First-principles data

Calculations on tetragonal CaB2C2 (I4/mcm) with DFT-PBEsol (remark: doubtful: two programs disagree under PBEsol) yield an electron effective mass m* of 0.55 mₑ.

Calculations on a neutral Y vacancy (VY) in cubic YCu6O8 (Fm-3m) (60-site supercell) with DFT-PBEsol yield a density of states within about 0.4 eV of the Fermi energy of 0.508 states/eV per atom.